## HgAsO3 (space group P-31m, trigonal)
r2SCAN with independent particles and HSE06's gap, where absorption reaches 1 per μm results
remark: by direct transitions alone, 0.36 eV above the indirect gap
threshold energy hν for an absorption coefficient of 1 per micron: 2.89 eV

## RhSbAs (space group P21/c), gap: HSE06, wavelength: 589, thickness: 500
r2SCAN with independent particles and HSE06's gap, where absorption reaches 1 per μm results
remark: by direct transitions alone, 0.19 eV above the indirect gap
threshold energy hν for an absorption coefficient of 1 per micron: 0.78 eV

## CdNa2Te2 (space group Ibam, orthorhombic)
r2SCAN+rVV10 with independent particles and HSE06's gap, where absorption reaches 1 per μm results
threshold energy hν for an absorption coefficient of 1 per micron: 2.33 eV

## SrLi4P2 (space group R-3m, rhombohedral)
r2SCAN+rVV10 with independent particles and HSE06's gap, where absorption reaches 1 per μm results
remark: by direct transitions alone, 1.09 eV above the indirect gap
threshold energy hν for an absorption coefficient of 1 per micron: 2.73 eV

## Rb2O2 (space group Immm, orthorhombic)
r2SCAN+rVV10 with independent particles and HSE06's gap, where absorption reaches 1 per μm results
remark: by direct transitions alone, 0.48 eV above the indirect gap
threshold energy hν for an absorption coefficient of 1 per micron: 3.95 eV

## RbTe (space group Pbam, orthorhombic)
an independent-particle absorption spectrum (r2SCAN, shifted to HSE06's gap) results
remark: by direct transitions alone, 0.59 eV above the indirect gap
threshold energy hν for an absorption coefficient of 1 per micron: 2.20 eV

## Ag3Cs2I7 (space group Pm, monoclinic)
r2SCAN+rVV10 with independent particles and HSE06's gap, where absorption reaches 1 per μm results
remark: 0.41 eV above the gap
threshold energy hν for an absorption coefficient of 1 per micron: 2.13 eV

## LiSbS2 (space group C2/c, monoclinic)
r2SCAN+rVV10 with independent particles and HSE06's gap, where absorption reaches 1 per μm results
remark: by direct transitions alone, 0.39 eV above the indirect gap
threshold energy hν for an absorption coefficient of 1 per micron: 1.02 eV

## CdBaAsH (space group P3m1, trigonal)
r2SCAN with independent particles and r2SCAN's gap, where absorption reaches 1 per μm results
threshold energy hν for an absorption coefficient of 1 per micron: 1.39 eV

## Hg4SbCl5 (space group P1, triclinic)
r2SCAN+rVV10 with independent particles and HSE06's gap, where absorption reaches 1 per μm results
remark: by direct transitions alone, 0.04 eV above the indirect gap
threshold energy hν for an absorption coefficient of 1 per micron: 1.72 eV

## ZrIn2Br3Cl3 (space group R3, rhombohedral)
r2SCAN+rVV10 with independent particles and HSE06's gap, where absorption reaches 1 per μm results
remark: by direct transitions alone, 0.18 eV above the indirect gap
threshold energy hν for an absorption coefficient of 1 per micron: 3.32 eV

## W2O5Cl2 (space group C2/m, monoclinic)
an independent-particle absorption spectrum (r2SCAN+D4, shifted to HSE06's gap) results
remark: by direct transitions alone, 0.07 eV above the indirect gap
threshold energy hν for an absorption coefficient of 1 per micron: 2.63 eV

## Ga2HgSe2 (space group P-6m2, hexagonal)
r2SCAN+rVV10 with independent particles and HSE06's gap, where absorption reaches 1 per μm results
remark: by direct transitions alone, 0.28 eV above the indirect gap
threshold energy hν for an absorption coefficient of 1 per micron: 2.18 eV

## HgSbO3 (space group P-31m, trigonal)
r2SCAN with independent particles and HSE06's gap, where absorption reaches 1 per μm results
remark: by direct transitions alone, 0.25 eV above the indirect gap
threshold energy hν for an absorption coefficient of 1 per micron: 2.15 eV

## TaK4Se4F (space group P-43m, cubic)
r2SCAN with independent particles and HSE06's gap, where absorption reaches 1 per μm results
remark: by direct transitions alone, 0.13 eV above the indirect gap
threshold energy hν for an absorption coefficient of 1 per micron: 3.50 eV

## HgBaO2 (space group R-3m, rhombohedral)
r2SCAN+rVV10 with independent particles and HSE06's gap, where absorption reaches 1 per μm results
threshold energy hν for an absorption coefficient of 1 per micron: 4.06 eV

## In2LiSbS2 (space group I-4m2, tetragonal), gap: HSE06, wavelength: 589, thickness: 500
r2SCAN with independent particles and HSE06's gap, where absorption reaches 1 per μm results
threshold energy hν for an absorption coefficient of 1 per micron: 0.73 eV

## K2GeBr6 (space group Fm-3m, cubic)
an independent-particle absorption spectrum (r2SCAN, shifted to HSE06's gap) results
threshold energy hν for an absorption coefficient of 1 per micron: 2.28 eV
independent-particle electronic dielectric constant: 3.65
polarization anisotropy of the absorption onset: 0.00 eV
computed energy of the absorption threshold above the fundamental gap: 0.65 eV

## ScCl3 (space group R-3, rhombohedral)
r2SCAN+rVV10 with independent particles and HSE06's gap, where absorption reaches 1 per μm results
remark: by direct transitions alone, 0.20 eV above the indirect gap
threshold energy hν for an absorption coefficient of 1 per micron: 5.37 eV

## GeSbTe2Cl (space group R3m, rhombohedral)
r2SCAN+rVV10 with independent particles and HSE06's gap, where absorption reaches 1 per μm results
remark: by direct transitions alone, 0.07 eV above the indirect gap
threshold energy hν for an absorption coefficient of 1 per micron: 1.26 eV

## HgSrTeS (space group Cmc2_1, orthorhombic)
r2SCAN with independent particles and vdW-DF-cx's gap, where absorption reaches 1 per μm results
threshold energy hν for an absorption coefficient of 1 per micron: 0.74 eV

## ScP5 (space group P2_1/m, monoclinic)
r2SCAN with independent particles and G0W0's gap, where absorption reaches 1 per μm results
remark: by direct transitions alone, 0.46 eV above the indirect gap
threshold energy hν for an absorption coefficient of 1 per micron: 1.18 eV

## AlLiCl4 (space group I-4, tetragonal), gap: HSE06, wavelength: 589, thickness: 500
r2SCAN+rVV10 with independent particles and HSE06's gap, where absorption reaches 1 per μm results
remark: by direct transitions alone, 0.22 eV above the indirect gap
threshold energy hν for an absorption coefficient of 1 per micron: 7.33 eV

## KWSbO6 (space group Imma)
r2SCAN with independent particles and HSE06's gap, where absorption reaches 1 per μm results
remark: by direct transitions alone, 0.11 eV above the indirect gap
threshold energy hν for an absorption coefficient of 1 per micron: 4.43 eV

## Ba3Si2O4Te3 (space group R3m, rhombohedral)
r2SCAN with independent particles and G0W0's gap, where absorption reaches 1 per μm results
remark: 0.71 eV above the gap
threshold energy hν for an absorption coefficient of 1 per micron: 4.38 eV

## α-Ge3N4
r2SCAN with independent particles and HSE06's gap, where absorption reaches 1 per μm results
remark: 0.56 eV above the gap
threshold energy hν for an absorption coefficient of 1 per micron: 4.36 eV

## TiCuNaS3 (space group Pnma, orthorhombic)
an independent-particle absorption spectrum (r2SCAN, shifted to HSE06's gap) results
threshold energy hν for an absorption coefficient of 1 per micron: 1.11 eV
independent-particle electronic dielectric constant: 8.82
zero-frequency birefringence at the independent-particle level: 0.602
independent-particle refractive index in the long-wavelength limit: 2.97
polarization anisotropy of the absorption onset: 0.58 eV
computed energy of the absorption threshold above the fundamental gap: 0.16 eV

## W5Cu6S10Br6 (space group Cm, monoclinic)
r2SCAN+rVV10 with independent particles and HSE06's gap, where absorption reaches 1 per μm results
remark: by direct transitions alone, 0.48 eV above the indirect gap
threshold energy hν for an absorption coefficient of 1 per micron: 2.67 eV

## Hg6(PF6)Te4F3 (space group R-3)
r2SCAN with independent particles and HSE06's gap, where absorption reaches 1 per μm results
remark: by direct transitions alone, 0.18 eV above the indirect gap
threshold energy hν for an absorption coefficient of 1 per micron: 3.99 eV

## Sn8Ga5KO16 (space group I-4, tetragonal), gap: G0W0, wavelength: 589, thickness: 500
r2SCAN with independent particles and G0W0's gap, where absorption reaches 1 per μm results
remark: by direct transitions alone, 0.08 eV above the indirect gap
threshold energy hν for an absorption coefficient of 1 per micron: 4.28 eV

## SbSBr (space group P21/m), gap: own, wavelength: 589, thickness: 500
r2SCAN+D4 with independent particles and r2SCAN+D4's gap, where absorption reaches 1 per μm results
remark: by direct transitions alone, 0.51 eV above the indirect gap
threshold energy hν for an absorption coefficient of 1 per micron: 2.26 eV

## KGa2I3Br4 (space group P1), gap: HSE06, wavelength: 589, thickness: 500
r2SCAN+rVV10 with independent particles and HSE06's gap, where absorption reaches 1 per μm results
remark: by direct transitions alone, 0.11 eV above the indirect gap
threshold energy hν for an absorption coefficient of 1 per micron: 4.20 eV